Sr2ZrPbO6 (Pmna) | TPSSh | theoretical electronic band gap: 1.99 eV